DFT results

Within scalar-relativistic CCSD(T), an isolated neutral Sc–In atom pair (lowest electronic state found, relative to the separate atoms) (remark: not checked against measurements) is found to have an interaction energy at a separation of 0.7 Å of 585.8 eV, an interaction energy at a separation of 0.8 Å of 355.4 eV, an interaction energy at a separation of 0.9 Å of 227.2 eV, an interaction energy at a separation of 1 Å of 150.8 eV, an interaction energy at a separation of 1.1 Å of 102.3 eV and an interaction energy at a separation of 1.2 Å of 70.23 eV. an isolated neutral Ni–Bi atom pair (lowest electronic state found, relative to the separate atoms) was studied in scalar-relativistic Hartree-Fock (remark: not checked against measurements; lacks spin-orbit coupling, which matters here), where its interaction energy at a separation of 1.6 Å equals 16.81 eV, its interaction energy at a separation of 1.8 Å equals 7.806 eV, its interaction energy at a separation of 2 Å equals 3.882 eV and its interaction energy at a separation of 2.2 Å equals 2.044 eV.